Calculated properties

- monoclinic zirconia (No. 14), N at the O position neighboring Si at the Zr position (N_O–Si_Zr), charge 0, spin 1/2, on the O site with 4 Zr at a mean 2.21 Å, about C1 symmetry, nucleus: Zr with 6 O at 2.03 to 2.26 Å and 1 N at 2.46 Å, 2.46 Å from the atom with the most spin: DD-PBE0 on HSE06 geometries (remark: this charge is never the stable one; the isotropic part is numerically unsure by about 3 MHz; the isotropic part lacks core polarization) isotropic component of the ⁹¹Zr hyperfine tensor -3.65 MHz
- ordered Hf0.5Zr0.5O2 (No. 7), Sr at the Hf position neighboring an O vacancy (Sr_Hf–V_O), polar orthorhombic phase, Hf and Zr in alternate (001) planes, charge +1, spin 1/2, on the O site with 2 Hf and 1 Zr at a mean 2.11 Å, about C1 symmetry, nucleus: Zr with 7 O at 2.07 to 2.26 Å, 2.07 Å from the atom with the most spin: r2SCAN on HSE06 geometries (remark: this charge is never the stable one; the isotropic part is numerically unsure by about 3 MHz; the isotropic part lacks core polarization; in a test radical the isotropic part was over 25% off the all-electron value) isotropic component of the ⁹¹Zr hyperfine tensor 6.19 MHz